[PBEsol with ACBN0's U's] Cu2ZnSiSe4 (Pmn21): mean Hubbard parameter U for the p states of the most electronegative anion (ACBN0) = 2.4 eV
[PBEsol with ACBN0's U's] delafossite AlCuO₂ (R3̄m, no. 166): mean Hubbard parameter U for the p states of the most electronegative anion (ACBN0) = 6.7 eV
[PBEsol with ACBN0's U's] FeNi₂O₆Sb (R3, no. 146): mean Hubbard parameter U for the p states of the most electronegative anion (ACBN0) = 5.3 eV
[PBEsol with ACBN0's U's] NiO (Fm-3m): mean Hubbard parameter U for the p states of the most electronegative anion (ACBN0) = 3.4 eV